DFT results

## monoclinic HfO2 (P21/c, monoclinic), strontium–titanium complex (Sr_Hf–Ti_Hf), charge -1, spin 1/2, about C1 symmetry, nucleus: O with 3 Hf at 2.05 to 2.12 Å, 2.68 Å from the atom with the most spin
r2SCAN on HSE06 geometries results
remark: this charge is never the stable one
integrated spin magnetization in the atom's Voronoi volume: 0.029 electrons

## 4H-SiC, silicon-site mercury (Hg_Si), 4H polytype, charge 0, spin 1, on the hexagonal site of Si, about Cs symmetry, nucleus: C with 4 Si at 1.88 to 1.90 Å, 5.49 Å from the atom with the most spin, mean of 2 alike
r2SCAN on HSE06 geometries results
integrated spin magnetization in the atom's Voronoi volume: 0.072 electrons